Calculated properties

a-In–Ga–Zn–O with cation ratio In:Ga:Zn = 4:1:1, Zn atom (bonded to 4 O at 1.94 to 2.08 Å), defect-free, melt-quenched sample 3 by r2SCAN with semicore states (remark: such values missed their lab check; a learned potential made the glass) -> ⁶⁷Zn quadrupolar coupling constant C_Q 14.8 MHz
Ga dopant on the Al sublattice at the (21-30)-plane 180° domain wall in wurtzite AlN, kinked IDB*, kink spacing 2½ cells, migrating by kink motion, charge state 0, one defect per 82 Å² of wall by r2SCAN+rVV10 (remark: not checked against measurements) -> defect–wall interaction energy, with attraction counted as positive 0.002 eV, abs(E_domain 1 − E_domain 2) of the defect 0.000 eV
near-interfacial Si DB (back bonds to 2 O and 1 Si) in the SiO2/Si0.75Ge0.25(110) structure with Si0.75Ge0.25 constrained in-plane to the Si lattice, 1.4 Å into the amorphous SiO2 from interface 1, total charge 0, reaction: Si-H → bare Si + H in a nearby bond by HSE06 + transition-state theory with a kT/h prefactor (remark: one path at one site in one model; the bonds that change differ from those named; a lower spin state wasn't relaxed; this method missed its lab check) -> log10 kf (kf in s⁻¹, ZPE-corrected) at 125 °C -25.8, log10 kf (kf in s⁻¹, ZPE-corrected) at 400 °C -9.8, log10 k_−1 (k_−1 in s⁻¹, reverse step, ZPE-corrected) at 125 °C 4.9, log10 k_−1 (k_−1 in s⁻¹, reverse step, ZPE-corrected) at 400 °C 8.4
Si0.5Ge0.5(100)(2×1) with one H per dimer atom, after H-to-Br exchange of 4.9 H/nm², reaction H(surface) + HBr(g) → Br(surface) + H2(g), lateral cell area of 1.23 nm² by HSE06//r2SCAN+rVV10 (remark: r2SCAN+rVV10 missed its lab check on metals; one random arrangement of the alloy) -> integral reaction energy at this coverage, averaged from zero coverage -0.65 eV, coverage-averaged reaction energy, 3.3 nm⁻² → this coverage -0.51 eV
the reaction RhF6* + SiCl3* → RhF5* + SiCl3F* on Si-terminated MnP-type RhSi(011) (axes b < a < c) by RPBE//rev-vdW-DF2 (remark: no saddle, as the path falls straight to the products; further bonds break past the saddle) -> barrier along the proposed path, relative to the separately adsorbed reactants 1.38 eV
α-PbO2-type TiO2 with 1 Mg for Ti and 2 Ta for Ti in 8 formula units, lowest arrangement found, stress-free, space group P1 by r2SCAN+rVV10 (remark: not checked against measurements; the α-PbO2-type cell's phonons weren't tested) -> smallest lattice constant 4.592 angstrom, intermediate unit-cell dimension 4.944 angstrom, maximum cell edge length, max(a, b, c) 5.560 angstrom, unit-cell volume per formula unit (V/Z) 31.55 Å3, maximum ionic displacement relative to the ideal sites 0.11 angstrom
TS1 for Sn–O cleavage by HBr in the SnO2 cluster model Sn(OH)3-OSn(OH)3 in aqueous solution, 3 further explicit waters, etchant at 1 mol/L, its parts already together, a path on which the metal first binds the new group; at this point: Sn-Br forms and H transfer by ωB97M-V/SMD//B3LYP-D4 -> Wiberg bond order (WBO) of the tin–oxygen bond to the leaving group 0.36, IAO partial charge of the central Sn 1.94 e, IAO charge on the leaving O -0.84 e, Wiberg bond order (WBO) of the forming tin–bromine bond 0.13
gas-phase dissociative ionization e⁻ + SiH2MeCl → SiH2Me⁺ + Cl + 2 e⁻ by r2SCAN-D4//ωB97X-D3(BJ) (remark: not checked against measurements) -> thermodynamic threshold energy at 0 K 12.20 eV
a free-standing (101) film of 8 cation layers cut from polar orthorhombic (Pca21) HfO2, polar axis c, with 3 H2O taken up on each face per 36 Å² cell by r2SCAN+rVV10 (remark: not checked against measurements; it may have no barrier to the lower form; only metastable) -> (d_7,8 − d_bulk)/d_bulk for cation planes numbered from the +P face 2.7 %
amorphous In-Ga-Zn oxide (In:Ga:Zn = 2:1:2), O atom (bonded to 1 In and 3 Zn at 1.95 to 2.22 Å), defect-free, quenched sample 3 by HSE06 on r2SCAN geometries (remark: such values missed their lab check; a learned potential made the glass) -> nuclear quadrupole coupling constant C_Q of ¹⁷O -3.71 MHz
gamma-indium(II) selenide, Al at an interstitial site by r2SCAN+rVV10 with HSE06 band edges (remark: a lower state may be missing; a further charge may be stable) -> lowest stable defect charge state 0.00 e
perovskite CaTiO3 with 2 substitutional Sc_Ti and 1 V_O in 8 formula units, most stable configuration found, fully relaxed, P1 symmetry, pseudocubic a ≤ b ≤ c, clamped single-domain values at 0 K by r2SCAN+rVV10 with PBEsol's Born charges and ε∞ (remark: this method missed its lab check; the cell is polar, so this may be a frozen ferroelectric's response; r2SCAN+rVV10 overestimates undoped CaTiO3's permittivity) -> ΔD/(ε0 ΔE) along b between E = ±1 MV/cm 62.4, polarisation response to a 1 MV/cm field along b, in the less polarisable sense 5.43 μC cm⁻², stored energy density at 1 MV/cm along the b axis for the stiffer field polarity 2.70 J/cm³, b-axis polarisation at 1 MV/cm relative to zero field (softer sense) 5.44 μC cm⁻², energy-storage density W at E = 1 MV/cm (E ∥ b, softer polarity) 2.73 J/cm³
HCOOH* on CH3C-precovered Rh(111), 4.0 CH3C nm⁻², simulation cell of 1.01 nm² in the surface plane by rev-vdW-DF2 -> net atoms-in-molecules (AIM) charge of the adsorbate -0.07 e, change in surface work function after adsorption -0.31 eV, wavenumber of the stiffest harmonic adsorbate mode 2970 cm^-1
magnesium monoxide (MgO) in Fm-3m, no. 225, substitutional Nb on the Mg site, q = +3, defect density 1×10²⁰ cm⁻³, without phonon-carrier scattering by PBEsol (partly with r2SCAN force constants) + T-matrix and Boltzmann transport (remark: the same calculation in r2SCAN missed its lab check on dopants that give free carriers; the defect's scattering is probably a little low) -> mean defect scattering rate of 2 THz phonons 1.6 ns⁻¹, mean defect scattering rate of 3 THz phonons 11 ns⁻¹, mean defect scattering rate of 4 THz phonons 100 ns⁻¹, mean defect scattering rate of 6 THz phonons 160 ns⁻¹, mean defect scattering rate of 8 THz phonons 170 ns⁻¹, mean defect scattering rate of 12 THz phonons 240 ns⁻¹
Si2H6 on Br-precovered Mo(110) (5.3 Br/nm²), simulation cell of 1.12 nm² in the surface plane by r2SCAN+rVV10//rev-vdW-DF2 (remark: the same calculation in rev-vdW-DF2 missed its lab check on clean surfaces; an adsorbed state may be short-lived; only a state on top of the layer, and a chemisorbed one may have been missed; it may split as it lands) -> adsorption energy, with more negative values meaning stronger binding -0.34 eV
diamond cubic elemental silicon, substitutional Al next to substitutional Al, charge -1, spin 1/2, about D3d symmetry, nucleus: Al with 3 Si at 2.40 to 2.41 Å and 1 Al at 2.64 Å, part of the defect and with the most spin, mean of 2 alike by DD-PBE0 on HSE06 geometries (remark: the isotropic part lacks core polarization) -> a_iso(²⁷Al) 35.1 MHz, ²⁷Al anisotropic hyperfine constant b (A∥ = a + 2b) 30.9 MHz